DFT results

[GGA-PBEsol] CoPt6Sn in P4/mmm, neutral Pt vacancy (next to 2 Co, 8 Pt and 2 Sn), 32-atom cell: DOS within ~0.4 eV of EF = 0.993 states/eV per atom, spin polarisation in the vicinity of the Fermi level = -1.47 %, highest spin moment of any atom = 2.204 μB
[SOGGA] BaZrIr in P4/nmm: DOS within ~0.4 eV of EF = 0.948 states/eV per atom